{"formula": "RbCdAsF6", "sg": "P312", "xc": "r2SCAN", "average volume per atom [Å³ per atom]": 19.1}
{"formula": "YZr3Al8", "sg": "R3m", "xc": "r2SCAN", "average volume per atom [Å³ per atom]": 18.2}
{"formula": "InSnVF6", "sg": "P1", "xc": "r²SCAN+U+rVV10", "B_0 [GPa]": 26}
{"formula": "ZnNi3O7", "sg": "R-3", "xc": "r²SCAN+U", "shear modulus G [GPa]": 49.7, "Young's modulus [GPa]": 131, "lateral contraction ratio ν": 0.32, "density ρ [g/cm3]": 5.32, "bulk modulus [GPa]": 105, "universal anisotropy": 6.7}
{"formula": "LaPt2P2", "sg": "P4/nmm", "xc": "r2SCAN", "unscreened Drude ħω_p [eV]": 3.85, "lowest unscreened intraband plasma energy over electric-field directions [eV]": 2.84, "lowest plasmon energy [eV]": 16.90, "solar energy absorption of an opaque layer [%]": 50, "T_lum (film thickness 10 nm) [%]": 32, "spectral width of the indefinite-permittivity range [eV]": 0.00}
{"formula": "Pb4AtBr7", "sg": "P3m1", "xc": "r²SCAN shifted to the HSE06 gap with spin–orbit coupling", "calculated absorption onset energy minus bandgap [eV]": 0.50, "direct absorption onset at α = 10 μm⁻¹ [eV]": 3.07, "direct-transition absorption coefficient α(589 nm) [per μm]": 2.5, "ideal solar cell efficiency for a 0.5 μm thick absorber with direct absorption only [%]": 20.1}
{"formula": "La4ZrP5", "sg": "I4", "xc": "r²SCAN+rVV10", "color coordinate L*": 67, "a*": 0.00, "b* value": 0.00, "CIELAB chroma C*": 0.00}
{"formula": "BaGeO2S", "sg": "Cmcm", "xc": "r²SCAN shifted to the HSE06 gap", "a-axis refractive index at 589 nm": 1.96, "refractive index at 589 nm for light polarized along b": 1.98, "refractive index at 589 nm for light polarized along c": 1.95}
{"formula": "La3SiO2N3", "sg": "Fmm2", "xc": "r2SCAN", "electric field gradient V_zz at Si [×10²¹ V/m²]": 3.68, "η_Q(Si)": 0.53}
{"formula": "Li5Mn3O8", "sg": "P1", "xc": "HSE06", "calculated band-gap energy [eV]": 2.54}
{"formula": "CuScSe2", "sg": "P3m1", "xc": "r2SCAN", "formation energy from the elements [eV atom⁻¹]": -1.28}
{"formula": "TlRa2Ca3Cu4O11", "sg": "Pmm2", "xc": "r2SCAN", "nearest-neighbour bond length d(Cu–O) [angstrom]": 1.91, "nearest-neighbour bond length d(Tl–O) [angstrom]": 2.10, "nearest-neighbour bond length d(Ca–O) [angstrom]": 2.38, "nearest-neighbour bond length d(Ra–O) [angstrom]": 2.76}
{"formula": "Mg2Au4ZnSn", "sg": "R-3m", "xc": "r2SCAN", "mean Bader basin volume V_Bader of Mg [Å3]": 5.7, "mean Bader basin volume V_Bader of Au [Å3]": 24.9, "mean Bader basin volume V_Bader of Zn [Å3]": 12.2, "mean Bader basin volume V_Bader of Sn [Å3]": 20.4}
{"formula": "C12H12Cl2CuN2O10", "sg": "P-1", "xc": "r²SCAN+rVV10", "net spin moment [μB/atom]": 0.03}
{"formula": "CuScSnS3", "sg": "Cmc2_1", "xc": "r2SCAN", "Pugh's ductility index (B/G)": 1.44, "longitudinal sound velocity [km s⁻¹]": 4.46, "shear wave velocity [km s⁻¹]": 2.68, "average sound speed v_avg [km s⁻¹]": 2.96, "Debye temperature T_D [K]": 323, "lower limit of lattice thermal conductivity [W/m·K]": 0.73}
{"formula": "HfPd3In2", "sg": "Cmmm", "xc": "r2SCAN", "reflectance at 450 nm [%]": 43, "reflectance at 550 nm [%]": 55, "reflectance at 633 nm [%]": 52, "reflectance at 650 nm [%]": 51}